DFT results

With PBE+D3(BJ), we obtain for ordered SnS0.5Se1.5 (P-3m1) a formation energy per atom of -0.20 eV/atom.
Calculations on Be2Cd2HgSe5 (P3m1) with PBE yield a formation energy per atom of -0.47 eV/atom.
Calculations on Cu3CdGe4O8 (Pm) with r²SCAN+rVV10 (remark: doubtful: it includes the strain energy of another functional's geometry) yield a formation energy per atom of -0.83 eV/atom.
Calculations on Mg3Zn3S5Se (P3m1) with PBEsol yield a formation energy per atom of -1.08 eV/atom.
With LDA, we obtain for InLi3O2 (Cmme) (remark: doubtful: it relaxed to a cell whose proportions differ from the given one's by over 8%) a formation energy per atom of -1.40 eV/atom.
With PBE, we obtain for Al2InGa3N6 (P31m) (remark: doubtful: it includes the strain energy of another functional's geometry) a formation energy per atom of -0.70 eV/atom.
With PBEsol, we obtain for SnTi2N2O (I4mm) a formation energy per atom of -1.32 eV/atom.
With MACE-MPA-0+D3(BJ) (machine-learned potential), we obtain for Hf2PbSiO8 (I-4m2) a formation energy per atom of -2.76 eV/atom.
Calculations on MnFeCo3Ni3 (Pmmm) with PET-OMat-S (machine-learned potential) yield a formation energy per atom of -0.03 eV/atom.
Calculations on ordered Si2.5Ge0.5C2 (Imm2) with r2SCAN yield a formation energy per atom of -0.04 eV/atom.
With r2SCAN, we obtain for HfZrTi2O8 (I-4) (remark: doubtful: it includes the strain energy of another functional's geometry) a formation energy per atom of -3.58 eV/atom.
Calculations on SrTiO3 (R3m) with r2SCAN yield a formation energy per atom of -3.50 eV/atom. Experiment gives SrTiO3 (Pm-3m) a formation enthalpy of -398.9 kcal/mol.
With PBE, we obtain for HfGeO4 (P-4m2) a formation energy per atom of -2.28 eV/atom.
Calculations on Fe2PtCo (Pmm2) with LDA (remark: doubtful: it includes the strain energy of another functional's geometry) yield a formation energy per atom of -0.04 eV/atom.
With MACE-MPA-0 (machine-learned potential), we obtain for K2LaNdO4 (I-4m2) a formation energy per atom of -2.67 eV/atom.
With PBE, we obtain for Li2NiAs2 (Cmcm) (remark: doubtful: it includes the strain energy of another functional's geometry) a formation energy per atom of -0.41 eV/atom.